Simulation summary

compound & symmetry & theory & E$_{form}$ [eV/atom] \\
\hline
Ba$_{2}$DySbS$_{6}$ & Fm$\bar{3}$m & GGA-PBEsol & -1.37 \\
MnAg$_{2}$Au$_{6}$Cu$_{2}$ & C2/m & MACE-MPA-0 (machine-learned potential) & -0.03 \\